Ni5Cu2Au2 (Immm) | BEEF-vdW | theoretical band gap 0.00 eV
Ca2Y4AlGaO2 (I4/mmm) | mBEEF | theoretical band gap 0.00 eV